Ti3Pt2Zn (Pmma), Mg_Ti defect (next to 6 Pt, 4 Ti and 2 Zn), site fraction 1/12 by DFT (PBEsol) => substitution energy 0.67 eV
V6Cr7 (R-3m), Mo_V defect (15-fold site), site fraction 1/24 by optB88-vdW (remark: doubtful: it includes the strain energy of another functional's geometry) => substitution energy -0.08 eV
BaSrCa2Pt (P2/m), Zr substituting for Ca, 1 in 12 by PET-OMat-S (machine-learned potential) => substitution energy 1.33 eV
Ti5Si3 (P63/mcm), Na substituting for Ti (15-fold site), 1 in 20 by BLYP (remark: doubtful: it includes the strain energy of another functional's geometry) => substitution energy 2.16 eV